formula	symmetry	case	theory	result
monoclinic RbLiCuAs	No. 11	+1% biaxial strain in the (001) plane	GW (G0W0 from HSE06)	calculated Eg 1.31 eV
orthorhombic Ge2HfSiO8	No. 47	on the lattice of Ge2TiSiO8	r²SCAN	mean distance to the closest neighbouring atom 1.828 angstrom; mean distance d_avg of the 6 nearest atoms from the Hf site 1.986 angstrom